WPI (No. 186), free-standing 2D crystal, 3-layer slab by PBE+D3(BJ) => cleavage energy 1.42 J/m2
In2Ga2AlAs5 (No. 8) by B3LYP => calculated widest gap near the Fermi level 1.025 eV, calculated gap between filled and empty levels 1.025 eV